r2SCAN+rVV10 gives Rh_2 adsorbed on Cl-covered α-cristobalite SiO2(101) (4.9 Cl/nm²) (remark: this method missed its lab check; reactions weren't searched for, so a lower one may exist) an energy of the configuration with broken surface bonds relative to the lowest-energy intact one of -2.34 eV.

r2SCAN-D4//ωB97X-D3(BJ) predicts that the gas-phase ion-pair formation e⁻ + RuClBr3 → RuClBr2⁺ + Br⁻ + e⁻ (remark: not checked against measurements; a ground state's spin is unsure) has an Eth (thermochemical, 0 K) of 7.81 eV.

scalar-relativistic r2SCAN predicts that the P–Re pair (neutral atoms, isolated) (lowest potential curve found, separated-atom asymptote set to zero) (remark: not checked against measurements; lacks spin-orbit coupling, which matters here) has a pair interaction energy at an interatomic distance of 1.5 Å of 8.648 eV, a pair interaction energy at an interatomic distance of 1.6 Å of 3.244 eV, a pair interaction energy at an interatomic distance of 1.8 Å of -2.083 eV and a pair interaction energy at an interatomic distance of 2 Å of -3.412 eV.

HSE06 ΔSCF on r2SCAN+rVV10 geometries predicts that a C atom (bonded to 2 F and C, and to O of the surface; one of 2 alike) of intact adsorbed hexafluorobutadiene on bare amorphous InGaZnO4 (coverage 0.86 per nm²) (remark: not checked against measurements; one small patch, and a learned potential made the glass; a bond of the surface opens) has a BE(C 1s) − BE(C 1s, C bonded to 2 F and C in C4F6 gas) of 0.23 eV.